We ran RPBE ΔSCF on r2SCAN+rVV10 geometries on an F atom (bonded to C, and to Ti of the surface) of intact adsorbed CF3 on bare C54-phase TiSi₂(001) (coverage 0.64 per nm²) (remark: not checked against measurements; the thin slab distorts; the surface is metastable, as it has a lower form) and found that its F 1s BE shift (after adding the work function of the surface without adsorbates, reference: F attached to H in HF vapor) is -3.54 eV. We ran DD-PBE0 on HSE06 geometries on interstitial N in monoclinic ZnGaInO₄ [P2/m] (Ga and Zn ordered in rows, charge 0, spin 1/2, about Cs symmetry, nucleus: In with 6 O at 2.11 to 2.26 Å, 2.93 Å from the atom with the most spin, mean of 2 alike) (remark: the isotropic part lacks core polarization) and found that its ¹¹⁵In isotropic hyperfine constant is 127 MHz and its ¹¹⁵In anisotropic HF coupling A_aniso (A∥ = A_iso + 2A_aniso) is 8.02 MHz.